Calculated properties

compound  space group  functional  result
tetragonal NaAgBi2S4  I-4m2  r²SCAN shifted to the HSE06 gap  n⊥c (λ = 589 nm) 4.46; nc(589 nm) 3.75
Sc3Fe7Al2  R-3m  r2SCAN  cell volume per atom 14.6 Å3/atom